Computed values

## La$_8$Sb$_5$Te (I-4), molybdenum-on-antimony substitution (site 2 of 2), 1 in every 10 substituted
r2SCAN+SOC results
remark: doubtful: it includes the strain energy of another functional's geometry
substitution energy: 4.45 eV

## PS$_3$Zn, neutral sulfur vacancy defect (site 2 of 3) in a sheet, 30-atom supercell, referenced to the pure elements
mBEEF results
remark: doubtful: it includes the strain energy of another functional's geometry
ΔE$_f$: 1.46 eV